First-principles data

strontium arsenide (#164) by DFT-PBEsol -> Debye temperature Θ_D from the average sound velocity 211.1 K
LaPd2Pt2Ag (Imm2) by DFT-r2SCAN -> Debye temperature Θ_D from the average sound velocity 258.4 K
ZrZnIn2 (P4/mmm) by DFT-PBEsol -> Debye temperature Θ_D from the average sound velocity 321.0 K
NbTaW (#74) by DFT-PBEsol -> Debye temperature Θ_D from the average sound velocity 321.4 K